Within r²SCAN+U, monoclinic iron(III) arsenate (No. 14) is found to have a density of 4.30 g/cm3 and an energy above the convex hull of competing phases of -30 meV per atom. Experiment gives FeAsO4 (P21/c) a density of 4.32 g/cm³ (monoclinic, single crystal, specific gravity).
Within DFT-r2SCAN, GdTh5 (No. 65) is found to have a net magnetic moment μ of 0.00 μ_B/atom.
Within DFT-HSE06, Rb3(O2)2F (No. 71) is found to have a theoretical VBM–CBM gap of 2.07 eV.
Within r²SCAN+rVV10, ferrous telluride (FeTe) (No. 67) is found to have a density of 6.06 g/cm3, an energy above the convex hull of competing phases of -26 meV per atom and a cohesive energy of 3.82 eV/atom. In experiments on FeTe (P4/nmm), the cohesive energy is 650 kJ/mol (heats of formation). In experiments on FeTe (tetragonal, P4/nmm), the density is 6.8 g/cm³ (298 K).
A P_i center in orthorhombic calcium zirconium trioxide was studied in r²SCAN, against HSE06's band edges, where its position of the defect's donor level below E_CBM equals 1.97 eV, its acceptor level above the VBM equals 3.67 eV and its deepest defect transition level, from the nearer of the VBM and CBM equals 2.50 eV.
GaAl31Ge16Te16 (No. 3) was studied in HSEsol, where its net magnetic moment μ equals 0.00 μ_B/atom.
Y2Hf2N3 (No. 166) was studied in DFT-r2SCAN, where its weighted surface energy γ̄ (Wulff shape) equals 1.19 J/m^2, its degree of flatness of the equilibrium particle shape equals 1.23, its crystal elongation from the Wulff construction equals 1 and its formation energy of a 5 nm nanoparticle equals -1.451 eV/atom.
Within DFT-r2SCAN, the (10-12) surface of CaSnTeO6 (P312) (remark: may be polar) is found to have a surface energy γ of 1.20 J/m^2.
Sr5Bi3O (No. 140) was studied in DFT-r2SCAN, where its maximum local moment m_max equals 0.21 μ_B, its μ_0M_s equals 0.00 T and its energy gain of the FM state over the most stable alternative spin configuration equals -7 meV per magnetic atom.
Zr4Ga2S (No. 55) was studied in DFT-r2SCAN, where its E_form equals -0.75 eV/atom.
The (101) face of MgHf5N5 (No. 12) was studied in DFT-r2SCAN, where its surface energy γ equals 1.68 J/m^2.
Within DFT-PBEsol, the (130) face of scandium digermanide (ScGe2) (No. 63) is found to have a surface energy γ of 1.24 J/m^2.
PbAs2O6 (No. 162) was studied in DFT-r2SCAN, where its shear elastic modulus equals 62 GPa and its E equals 160 GPa.
Within r²SCAN+rVV10, MgHgSe2 (I-42d) (elements: metals) is found to have a lowest energy change on exchanging the positions of two dissimilar atoms of -0.01 eV.
Within G0W0 with the Bethe-Salpeter equation (from r²SCAN), monoclinic AlNbO4 (C2/m) (remark: estimated for the indirect exciton, with the direct one at 4.91 eV) is found to have a theoretical optical band gap (G0W0-BSE) of 4.69 eV.
Within DFT-r2SCAN, CaGeN (No. 129) is found to have a shear elastic modulus of 57 GPa and an E of 140 GPa.